First-principles data

Crystal & Space group & System & Method & Remark & Result \\
\hline
MoOCl$_4$(a) → MoOCl$_3$(a) + Cl(a) on Si-terminated t-MoSi$_2$(112) predosed to a coverage of 12.1 O atoms/nm² & - & simulation cell of 1.24 nm² in the surface plane & optB88-vdW//rev-vdW-DF2 & the same calculation in rev-vdW-DF2 missed its lab check on clean surfaces' barriers; the surface itself rearranges; an adsorbed state may be short-lived; it may split as it lands; the layer has a lower arrangement that the search missed; may include a further rebuilding of the surface; the top lies below the separated reactants or products & activation energy (E$_a$) relative to the adsorbed reactant state 0.19 eV \\
H + SiHCl$_3$ → HCl + SiHCl$_2$ (abstraction, gas phase) & - & - & transition-state theory with Eckart tunneling on PW6B95-D3(BJ)//ωB97X-D3(BJ) & - & log10 of the high-pressure-limit rate constant (cm³ molecule⁻¹ s⁻¹) at 100 °C -19.4; log10 of the high-pressure-limit rate constant (cm³ molecule⁻¹ s⁻¹) at 200 °C -17.5; log10 of the high-pressure-limit rate constant (cm³ molecule⁻¹ s⁻¹) at 300 °C -16.2; log10 of the high-pressure-limit rate constant (cm³ molecule⁻¹ s⁻¹) at 400 °C -15.4 \\
TiN(100), N/Ti-terminated: cyclo[CH$_2$CH$_2$CH$_2$CH$_2$CH$_2$]* → cyclo[CH$_2$CH$_2$CH$_2$CH$_2$CH]* + H* & - & - & harmonic transition-state theory on RPBE//rev-vdW-DF2 & the reactant is unbound in this method, so this means little & log10(k$_1$/s⁻¹), forward step, T = 200 °C -5.4; log10(k$_1$/s⁻¹), forward step, T = 300 °C -2.5; log10(k$_1$/s⁻¹), forward step, T = 400 °C -0.4 \\
rutile SnO2 & P42/mnm & Si on Sn's site, neutral, 1e20 defects/cm³, averaged over directions & PBEsol (partly with r2SCAN force constants) + T-matrix and Boltzmann transport & the same calculation in r2SCAN missed its lab check & κ$_L$ (300 K, defect mass perturbation only) 33.4 W m⁻¹ K⁻¹; κ$_L$ (300 K, defect IFC perturbation only) 33.1 W m⁻¹ K⁻¹ \\
non-polar orthorhombic HfO$_2$ (space group Pbcn) doped with 6.25 cat.% Mn and charge-balanced by oxygen vacancies on 3.12% of oxygen sites & - & relaxed lattice parameters and positions (zero stress), one Hf$_{30}$Mn$_2$O$_{62}$ SQS, no configurational averaging & GGA-PBEsol & not checked against measurements & smallest of the three pseudocubic lattice parameters 4.935 angstrom; intermediate edge length of the pseudocubic cell 5.192 angstrom; largest of the three pseudocubic cell lengths 5.648 angstrom \\
In-Ga-Zn oxide (amorphous, 2:3:1 metal atomic ratio) & - & O atom (bonded to 1 In, 1 Ga and 1 Zn at 1.80 to 2.13 Å), melt-quench model no. 2, without defects & r²SCAN & such values missed their lab check; a learned potential made the glass & C_Q (e²qQ/h) of ¹⁷O 6.09 MHz; η$_Q$ 0.20 \\
β-ZrF4(100) with one added ZrF4 unit & - & reaction Zr(NMe2)* + F* + HNMe2(g) → Zr(NMe2)2* + HF(g) at the added Zr atom (originally bonded to 6 F), 1.54 nm² cell & RPBE//r2SCAN+rVV10 & not checked against measurements; a state may be metastable & ΔE of ligand uptake 1.42 eV \\
HfBr$_4$/β-Si$_3$N$_4$(0001) adsorption system with site densities of 6.0 per nm² for NH$_2$ and 6.0 per nm² for NH & - & undissociated, 0.67 molecules/nm² & r2SCAN+rVV10 & - & shortest Hf(adsorbate)-N(surface) bond length 2.19 angstrom; shortest N-H···Br hydrogen bond length, from surface H to acceptor Br 2.60 angstrom; largest change in bromine-hafnium bond length on adsorption 0.136 angstrom \\
bare RuAl(110) & - & I atom (bonded to Ti, and to 2 Ru of the surface; one of 3 alike) of intact adsorbed TiI4, coverage 1.00 per nm² & r2SCAN on r2SCAN+rVV10 geometries & partly dissociated, with a bond stretched by over 18%; at best metastable, as a reacted form is lower & Bader charge on I in the ground state -0.38 e; Bader charge on I in the core-hole state, including the charge of the hole -0.04 e; extra electrons in the adsorbate's Bader volumes with the core hole relative to the ground state (overestimate of charge transfer) 0.80; range of initial-state I 3d5/2 core-level shifts among like atoms (max − min) 0.12 eV \\
gas-phase dissociative electron attachment e⁻ + BiMe → Bi⁻ + CH3 & - & - & B2GP-PLYP-D3(BJ)//ωB97X-D3(BJ) & not checked against measurements & thermochemical onset at 0 K 0.69 eV \\
amorphous InGaO_x (In/Ga = 1/1) & - & O atom (bonded to 2 In and 2 Ga; 3.86 Å from the defect) at interstitial H (charge +1; as a hydroxyl; nearest metals In at 2.6 Å, In at 2.7 Å, In at 2.7 Å, In at 3.0 Å and Ga at 3.0 Å) & r²SCAN & not checked against measurements; a learned potential made the glass; includes a lasting rearrangement of the glass; without the cell's charged background, about 0.2 eV higher per unit of positive charge; with the core hole its sign may differ & initial-state oxygen 1s core-electron binding energy minus its mean value in the film without defects 0.09 eV; defect-induced initial-state shift in the O 1s binding energy of the same atom -0.05 eV \\
isolated As⁰–Se⁰ atom pair & - & lowest-energy state found, μ > 0 for Se(δ+) polarity & scalar-relativistic r2SCAN & - & dipole moment function μ(R) at R = 0.6 Å 0.48 D; dipole moment function μ(R) at R = 0.7 Å 0.70 D; dipole moment function μ(R) at R = 0.8 Å 0.78 D; dipole moment function μ(R) at R = 0.9 Å 0.85 D; dipole moment function μ(R) at R = 1 Å 0.90 D; dipole moment function μ(R) at R = 1.1 Å 0.92 D \\